Q: What does LDA give for a sheet of Mo2SSe3 (C2/m) (1 layer)?
A: The cleaving energy is 0.32 J/m^2.

Task: estimate the MACE-MPA-0+D3(BJ) (machine-learned potential) result for the (001) surface plane of ZnSn2O5 (Cmcm, No. 63) (slab thickness = 5.1 Å).
Answer: specific surface energy 1.85 J/m^2